Task: estimate the r2SCAN+rVV10 result for Pb substituting for Ta in D022 TaPd3 (I4/mmm) (1 in 9) (remark: doubtful: it includes the strain energy of another functional's geometry).
Answer: ΔE_sub 1.05 eV

Task: estimate the HSE06 hybrid DFT result for a (100) film of Pd7In (about 8 Å thick, with Cd for the outermost In).
Answer: work function 4.97 eV

Q: What does r2SCAN-L give for tetragonal Pt₃Rh (P4/mmm) (+2.4% biaxial strain in the (001) plane)?
A: The mean density of states in a window of roughly ±0.4 eV centred on EF is 1.600 states/eV per atom.

Q: What does SG4 give for a neutral aluminum monovacancy in hexagonal AlTi₂ (P-62m) (36 atoms per supercell)?
A: The mean density of states in a window of roughly ±0.4 eV centred on EF is 0.988 states/eV per atom.

Task: estimate the HSE06 hybrid DFT result for selenium-site sulfur in cubic Au₃Se₄V (P-43m) (1 of 16 replaced).
Answer: calculated maximum gap around the Fermi energy 1.259 eV and calculated occupied-unoccupied gap 1.259 eV

Task: estimate the DFT (PBEsol) result for copper-site zinc in cubic AuCu₄Gd (F-43m) (1 of 16 replaced).
Answer: mean density of states in a window of roughly ±0.4 eV centred on EF 0.482 states/eV per atom, degree of spin polarisation around EF -9.55 %, total magnetization of the cell 28.3 μB and maximum local spin moment 6.982 μB

Task: estimate the DFT (PBEsol) result for a neutral In-on-Ga antisite (site 3 of 3) in In4Ga3AlSb8 (Cm) (32-atom cell, from the pure elements) (remark: doubtful: it relaxed to a cell whose proportions differ from the given one's by over 8%).
Answer: formation enthalpy 0.05 eV

Task: estimate the r2SCAN meta-GGA result for hexagonal AlGa₂N₂P (P6₃mc).
Answer: lattice parameter a 3.365 Å and lattice parameter c 16.72 Å